Computed values

As1 Ga1 In1 P1 [P-4m2], uniaxially strained by -1.5% along [001]
functional: HISS
average volume per atom: 24 Å³/atom